Simulation summary

r²SCAN predicts that a substitutional beryllium impurity at the aluminum site (Be$_{Al}$) in w-AlN has a distance between Be and its nearest neighbor N in the 0 charge state of 1.71 Å and an off-centre displacement of the Be atom at charge 0 of 0.39 Å.